Computed values

We ran r²SCAN ΔSCF on r²SCAN+rVV10 geometries on a Ge atom (bonded to 4 H) of intact adsorbed GeH4 on pristine monoclinic HfO<sub>2</sub>(001) (coverage = 0.95/nm2) (remark: not checked against measurements; the surface is metastable, as it has a lower form; a 3p hole stands in for the 3d one; at best metastable, as a reacted form is lower) and found that its core-level Ge 3d5/2 binding-energy shift (relative to Ge bonded to 4 H in gaseous GeH4) is -0.16 eV, its initial-state part of the Ge 3d5/2 shift (relative to Ge bonded to 4 H in gaseous GeH4) is 1.31 eV and its final-state (screening) part of the Ge 3d5/2 shift (relative to Ge bonded to 4 H in gaseous GeH4) is -1.47 eV.